Computed values

P3_221 SiO2(10-10) covered by R-3c NdAlO3(10-14); r²SCAN+rVV10; shortest distance across: 1.59 Å
R-3m HgIn(11-20) covered by Fm-3m LaS(100); r²SCAN+rVV10; work of separation: 1.32 J/m²; shortest distance across: 3.31 Å; contact potential: -2.08 eV
Sc2NbWC3H (R3m, #160); r²SCAN; shear modulus: 94 GPa; Young's modulus: 246 GPa
Fm-3m SrO(100) covered by I4/mmm NbGa3(001), lattice match 2; r²SCAN+rVV10; shortest distance across: 2.47 Å; interface dipole: 3.10 eV